Computed values

DFT-LDA run on Al2O3 [R3m], neutral Al vacancy (5-fold site), 35-atom cell finished: calculated largest gap near EF = 3.920 eV, calculated highest occupied to lowest unoccupied eigenvalue gap = 0.000 eV; vs observed: undoped Al2O3 (α, R-3c): band gap = 8.8 eV (300 K)
GGA-PBE run on KCl, film, in (110) orientation,, roughly 9 Å in thickness, outermost K sites occupied by Rb finished: electron affinity χ = 1.33 eV